Calculated properties

We ran HSE06 on zinc blende tin carbide (remark: doubtful: it includes the strain energy of another functional's geometry) and found that its mixing energy relative to C and Sn in the Fd-3m structure is 772.0 meV/atom.